First-principles data

crystal, symmetry, functional, result
Cs₄ZnP₂, R3̄m, phonons at Γ and the response to a field (r²SCAN+U), "static permittivity, as AMSET was given it 8.8; polar phonon's effective energy 17 meV"
ZnInSbSe, R3m, TASK, theoretical excess of the least direct gap over the band gap in TASK 0.00 eV
Ga₂Se₅, C2/m, r²SCAN+rVV10, density 5.10 g/cm³; energy above competing phases 33 meV/atom; cohesive energy 3.26 eV/atom
Co₃Ni, Pm3̄m, r²SCAN, theoretical band gap 0.00 eV
Zr₂Nb₂C₃, C2/m, r²SCAN, "phonon-limited resistivity at 300 K along the best direction in r2SCAN, with any correction for spin-orbit coupling 13.61 μΩ cm"
RbBiO₂, C2/c, "AMSET without the carriers' screening of phonons (r²SCAN's bands fitted to HSE06's, with spin-orbit coupling)", share of polar phonons in the pure crystal's scattering of electrons at 600 K 97 %; ratio of the best axis's peak power factor with electrons at 600 K by AMSET to the worst axis's at that doping 1.4; peak power factor with electrons at 600 K by AMSET along the best axis 2.2 μW/(cm K²); conductivity with 10¹⁹ electrons per cm³ at 600 K by AMSET 7 S/cm; mobility with 10¹⁹ electrons per cm³ at 600 K by AMSET 5 cm²/(V s)
La2Zr2O5S2, I4/mmm, r²SCAN, theoretical Kane energy of the transition across the least direct gap 0.00 eV
Mg₁₄CdZnO₁₆, P4/mmm, r²SCAN's bands fitted to HSE06's (with spin-orbit coupling), "band gap of the bands used, in HSE06 with spin-orbit coupling 4.55 eV"